DFT results

[r²SCAN+rVV10] amorphous-phase Al3O3N, reaction Al-O + H2 → Al-H + H-O of one molecule with one Al-O bond, at one 1.74 Å bond picked for a low transition state, with the attacked Al bonded to 3 O and 1 N, and the leaving O to 3 Al at angles of 117° and 126° to the bond, at the transition state (remark: a learned potential made the glass; the attacked bond doesn't fully break): Bader charge of the attacked Al = 2.47 e, Bader charge of the leaving O = -1.53 e, Bader charge of the molecule's attacking H = -0.60 e, Bader charge of the transferred H = 0.46 e